{"formula": "LiBiF6", "sg": "R-3", "xc": "PBEsol", "lowest zone-center optical phonon frequency (negative if imaginary) [1/cm]": 97.88, "average electronic part of the relative permittivity": 2.457, "directionally averaged long-wavelength refractive index": 1.567, "birefringence (n_e − n_o)": 0.006}
{"formula": "delta-WN", "sg": "P-6m2", "case": "+3.6% uniaxial strain along [1-100], other dimensions held", "xc": "PET-MAD-S 1.6 (machine-learned potential)", "lowest zone-center optical phonon frequency (negative if imaginary) [1/cm]": 357.0}
{"formula": "AlGaPSb", "sg": "Pmm2", "xc": "PET-MAD-S 1.6 (machine-learned potential)", "lowest zone-center optical phonon frequency (negative if imaginary) [1/cm]": 80.11}
{"formula": "GeSi3", "sg": "P-6m2", "xc": "PBEsol", "lowest zone-center optical phonon frequency (negative if imaginary) [1/cm]": 64.64}
{"formula": "Cu6Cl5I", "sg": "Cmmm", "xc": "PET-OMat-S (machine-learned potential)", "lowest zone-center optical phonon frequency (negative if imaginary) [1/cm]": -90.29}
{"formula": "Ba2ZrTiO6", "sg": "Fm-3m", "xc": "PBEsol", "lowest zone-center optical phonon frequency (negative if imaginary) [1/cm]": 119.2, "average electronic part of the relative permittivity": 5.698, "directionally averaged long-wavelength refractive index": 2.387, "birefringence (n_e − n_o)": 0.000}
{"formula": "wurtzite InSb", "sg": "P63mc", "xc": "PET-OMat-S (machine-learned potential)", "lowest zone-center optical phonon frequency (negative if imaginary) [1/cm]": 31.42}
{"formula": "ZnSnPBi", "sg": "I212121", "xc": "MACE-MPA-0+D3(BJ) (machine-learned potential)", "remark": "doubtful: it relaxed to a cell whose proportions differ from the given one's by over 8%", "lowest zone-center optical phonon frequency (negative if imaginary) [1/cm]": 34.31}
{"formula": "CdI2-type CoO2", "xc": "rev-vdW-DF2", "lowest zone-center optical phonon frequency (negative if imaginary) [1/cm]": 459.4}
{"formula": "β-quartz SiO2", "case": "+1% [0001] uniaxial strain", "xc": "CHGNet 0.3.0 (machine-learned potential)", "lowest zone-center optical phonon frequency (negative if imaginary) [1/cm]": 14.49}
{"formula": "LiKTe2", "sg": "P63/mmc", "case": "at 1.5 GPa", "xc": "PW91", "lowest zone-center optical phonon frequency (negative if imaginary) [1/cm]": -39.39}
{"formula": "HfSi", "sg": "Cmmm", "xc": "optB88-vdW", "lowest zone-center optical phonon frequency (negative if imaginary) [1/cm]": 98.03}